Simulation summary

formula & space group & theory & remark & energy of mixing from Pb2Sn2S3Se and Pb2Sn2Te3Se in the Cm structure [meV/atom] \\
\hline
Pb2Sn2TeS2Se & Cm & DFT-LDA & doubtful: it includes the strain energy of another functional's geometry & 12.90 \\